{"compound": "AuInSn", "space_group": "P63mc, no. 186", "method": "r²SCAN", "ρ(300 K) [μΩ cm]": 25}
{"compound": "PtSi2V2", "space_group": "P4/mbm, no. 127", "method": "PBEsol", "ρ(300 K) [μΩ cm]": 58}
{"compound": "AgTi4Zn", "space_group": "P4/mmm, no. 123", "method": "PBEsol", "ρ(300 K) [μΩ cm]": 60}
{"compound": "TaWRu4Rh2", "space_group": "P4/mmm", "method": "PBEsol", "ρ(300 K) [μΩ cm]": 12}